First-principles data

[GGA-PBEsol] elemental silver (space group #225), 60° 1/2⟨110⟩ dislocation, Burgers vector 1/2⟨110⟩, line along ⟨110⟩, glide plane (111), dipole array with cores 25 Å apart (remark: not checked against measurements): ΔV/L of the dislocation = 2.4 Å³/Å